{"compound": "short-circuited IrO2(100)/Hf0.5Zr0.5O2(001)/IrO2(100) capacitor with a polar Pca2_1 film and O-terminated electrodes", "system": "10 cation planes thick, ordered alloy, rutile IrO2 strained to fit the film, abrupt single-domain model, polarization counted from cubic fluorite, planes counted from the interface that the polarization points away from", "method": "r2SCAN+rVV10", "remark": "not checked against measurements; the film became distorted at an interface", "layer-averaged cation Bader charge (cation layer 7) [e]": 2.67, "layer-averaged cation Bader charge (cation layer 8) [e]": 2.67, "layer-averaged cation Bader charge (cation layer 9) [e]": 2.66, "layer-averaged cation Bader charge (cation layer 10) [e]": 2.63}
{"compound": "bottom Mo(110) / wurtzite Al0.67Sc0.33N (0001) / top W(110) capacitor at short circuit", "system": "8 cation planes thick, ordered alloy with zigzag chains of the rarer cation, bcc Mo and bcc W strained to fit the film, abrupt single-domain model, polarized toward the top interface, planes counted from the interface that the polarization points away from", "method": "r2SCAN+rVV10", "remark": "not checked against measurements", "layer-averaged cation Bader charge (cation layer 7) [e]": 2.22, "layer-averaged cation Bader charge (cation layer 8) [e]": 2.08}
{"compound": "(001)-oriented polar orthorhombic HfO2 (space group Pca2_1) between short-circuited (110)-oriented tungsten electrodes", "system": "film of 10 cation planes, bcc W strained to match the film, sharp interfaces with a single domain, polarization referenced to cubic fluorite, plane 1 at the interface the polarization points away from", "method": "r2SCAN+rVV10", "remark": "not checked against measurements", "layer-averaged cation Bader charge (cation layer 7) [e]": 2.66, "layer-averaged cation Bader charge (cation layer 8) [e]": 2.66, "layer-averaged cation Bader charge (cation layer 9) [e]": 2.65, "layer-averaged cation Bader charge (cation layer 10) [e]": 2.29}
{"compound": "(0001)-oriented wurtzite ZnO between short-circuited nitrogen-terminated ZrN(111) electrodes", "system": "8 cation layers thick, ZrN (NaCl structure) strained to the film's in-plane lattice, single-domain state, abrupt interfaces, layer 1 on the negative bound-charge side", "method": "r2SCAN+rVV10", "remark": "not checked against measurements", "layer-averaged cation Bader charge (cation layer 7) [e]": 1.27, "layer-averaged cation Bader charge (cation layer 8) [e]": 1.25}